Computed values

When ferberite (FeWO₄) (space group P2/c, No. 13) is calculated with DFT (r2SCAN), the avg. NN distance at the Fe site (6 neighbors) is 2.081 Å.

We ran DFT (r2SCAN) on MgFe₂O₃ (space group C2/m, No. 12) and found that its avg. NN distance at the Fe site (6 neighbors) is 2.155 Å.

We ran hybrid DFT (HSE06) on NaFeCr2O8 (space group C2/m) and found that its avg. NN distance at the Fe site (6 neighbors) is 1.998 Å.

We ran DFT-PBEsol on Fe₃PdTe₈ (space group C2/m, No. 12) and found that its avg. NN distance at the Fe site (6 neighbors) is 2.542 Å.